We ran PBEsol on the (11-20) surface of RuIrPd in P3m1 (5.4 Å film) and found that its γ_surf is 2.94 J/m^2.
We ran PBEsol on a (110)-oriented surface of tetragonal Sc₃CoZn₂ in P4/mmm (4.5 Å film) and found that its γ_surf is 1.43 J/m^2.
When a (110)-oriented surface of tetragonal CaZr₄Zn₅ in P4/mmm (9.5 Å film) is calculated with r2SCAN, the γ_surf is 1.47 J/m^2.
When a (101̄1)-oriented surface of rhombohedral AgCu₈ in R3̄ (7.6 Å film) is calculated with EAM (force field), the γ_surf is 1.50 J/m^2.
We ran vdW-DF3-opt2 on a (111)-oriented surface of cubic Ti₃In in Pm3̄m (11.9 Å film) (remark: doubtful: it includes the strain energy of another functional's geometry) and found that its γ_surf is 1.88 J/m^2.
When a (101)-oriented surface of tetragonal pentavanadium trisilicide (4.2 Å film) is calculated with HSEsol (remark: doubtful: it includes the strain energy of another functional's geometry), the γ_surf is 2.59 J/m^2.
When a (0001)-oriented surface of trigonal Au₆GeBi₂ in P3̄m1 (11.6 Å film) is calculated with LDA (remark: doubtful: it includes the strain energy of another functional's geometry), the γ_surf is 0.89 J/m^2.
We ran HSE06 on the (001) surface of YNi4As2 in P42/mnm (9.3 Å film) (remark: doubtful: it includes the strain energy of another functional's geometry) and found that its γ_surf is 1.63 J/m^2.
We ran HSE06 on the (11-20) surface of Fe2PtNi in R-3m (6.5 Å film) (remark: doubtful: it includes the strain energy of another functional's geometry) and found that its γ_surf is 1.65 J/m^2.
When a (311)-oriented surface of α-lithia (13.8 Å film) is calculated with LDA (remark: doubtful: it includes the strain energy of another functional's geometry), the γ_surf is 1.72 J/m^2.
We ran HISS on the (010) surface of Tl5BiTe4 in C2/m (9.0 Å film) (remark: doubtful: it includes the strain energy of another functional's geometry) and found that its γ_surf is 0.21 J/m^2.
When a (110)-oriented surface of tetragonal MoPd₈ in I4/mmm (5.8 Å film) is calculated with MEAM (force field), the γ_surf is 1.66 J/m^2.